Computed values

QSGW run on In₂SnTe [I4̄2d] finished: calculated band gap = 0.31 eV